[PBEsol on HSE06 geometries] wurtzite GaN (P6_3mc, no. 186), S–Cd complex (S_{N}–Cd_{Ga}), charge +1, spin 1/2, about C1 symmetry, nucleus: Ga with 4 N at 1.93 to 1.95 Å, 1.95 Å from the atom with the most spin, the higher in isotropic coupling's size of 2 such (remark: the isotropic part lacks core polarization): ⁶⁹Ga isotropic hyperfine coupling = -37.4 MHz, Ga-69 dipolar hyperfine constant A_dip (A∥ = A_iso + 2A_dip) = 1.83 MHz